compound  symmetry  system  theory  remark  result
vanadium nitride  P$\bar{6}$m2  F interstitial migration, migration through the N site with F kicking out its occupant, at the energy maximum of the 3D diffusion pathway, F adjacent to 3 V and 2 N, off-lattice host N  r2SCAN  rough, from a coarse k-mesh  Ω$_{rel}$ 12.3 Å³
aqueous cleavage of the Sn-O bond of Sn(CH3)(OH)2-OSn(OH)2CH3 (a cluster model of a tin-oxo resist) by two HF  -  explicit solvation by 3 extra waters, 1 molar etchant in preassociated form, bond from metal to entering group formed first  ωB97M-V/C-PCM//B3LYP-D4  this method missed its lab check; includes the metal's uptake of water; the metal may hold too few waters; forms with a further bridge, which can be much lower, were left out  ΔG of the product complex vs. separated reactants (25 °C) -70.9 kJ mol⁻¹